First-principles data

formula & functional & remark & base-10 logarithm of the desorption rate constant in s⁻¹ at 200 °C & base-10 logarithm of the desorption rate constant in s⁻¹ at 300 °C & base-10 logarithm of the desorption rate constant in s⁻¹ at 400 °C \\
\hline
adsorbed CH3CH2CH3 on the Al/Cu-terminated (001) facet of the η2 phase of CuAl (lattice parameters a > c > b) & detailed balance with unit sticking on optB88-vdW//rev-vdW-DF2 & the same calculation in rev-vdW-DF2 missed its lab check on binding energies & 11.3 & 11.9 & 12.2 \\
Al(EtCp)Cl2 adsorbed on Al-terminated Ni2Al3(10-11) & detailed balance with unit sticking on RPBE//rev-vdW-DF2 & the same calculation in rev-vdW-DF2 missed its lab check on binding energies & 4.1 & 6.4 & 7.9 \\
RhCl(PF3)2 adsorbed on Rh(100) & detailed balance with unit sticking on r2SCAN+rVV10//rev-vdW-DF2 & the same calculation in rev-vdW-DF2 missed its lab check on binding energies; a bond is so stretched that an adsorbate may be little more than its pieces; some starts fell apart, so it may be short-lived & -30.5 & -22.2 & -16.4 \\
CH3CHCHC(CH3)O on the Al/Ru-terminated (110) surface of RuAl & detailed balance with unit sticking on RPBE//rev-vdW-DF2 & the same calculation in rev-vdW-DF2 missed its lab check on binding energies & 10.7 & 12.2 & 13.2 \\
Al(CH3CH(CH2)CH3)2Cl adsorbed on Al-terminated D023-ZrAl3(110) & detailed balance with unit sticking on rev-vdW-DF2 & this method missed its lab check on binding energies; some starts fell apart, so it may be short-lived & 1.9 & 4.9 & 6.9 \\
PtF2 adsorbed on the Pt (111) facet & detailed balance with unit sticking on rev-vdW-DF2 & this method missed its lab check on binding energies & -12.3 & -7.3 & -3.8 \\
atomic Cl adsorbed on Al-terminated NiAl(100) & detailed balance with unit sticking on RPBE//rev-vdW-DF2 & the same calculation in rev-vdW-DF2 missed its lab check on binding energies & -26.7 & -19.6 & -14.6 \\
surface-bound HBr on (210)-oriented HfSi (silicon termination, axial lengths b < c < a) & detailed balance with unit sticking on RPBE//rev-vdW-DF2 & the same calculation in rev-vdW-DF2 missed its lab check on binding energies & 13.3 & 13.5 & 13.6 \\